Compound & Symmetry & System & Functional & Result & measured \\
\hline
InTiCN & P4/mmm & - & AM05 & DOS within ~0.2 eV of EF 0.327 states/eV per atom; avg. Fermi velocity vF 5.323 10⁵ m/s & - \\
CoPdGe & P4/nmm, #129 & in the unit cell of TiPdGe & LDA & DOS within ~0.2 eV of EF 1.161 states/eV per atom; spin polarization near the Fermi level -69.23 %; highest spin magnetic moment among all atomic sites 0.676 Bohr magnetons & - \\
B1 SiC & - & - & PBEsol & DOS within ~0.2 eV of EF 0.139 states/eV per atom; isotropic shear modulus μ (Hill approximation) 212.8 GPa; Hill-averaged Young's modulus 500.9 GPa; c11 420.6 GPa; c12 177.1 GPa; c44 309.3 GPa & SiC (α, P63mc): shear modulus = 165 GPa, Young's modulus = 390 GPa (ceramic, sintered) \\
B1 LaS & - & - & LDA & DOS within ~0.2 eV of EF 0.461 states/eV per atom; avg. Fermi velocity vF 8.710 10⁵ m/s & - \\